First-principles data

amorphous InGaZnO4 of low density (4.75 g/cm³), O atom (bonded to 1 In, 1 Ga and 1 Zn at 1.86 to 2.05 Å), defect-free, quenched sample 7 by r2SCAN (remark: such values missed their lab check; a learned potential made the glass) => C_Q (e²qQ/h) of ¹⁷O 4.07 MHz, asymmetry η$_Q$ of the quadrupole coupling tensor 0.73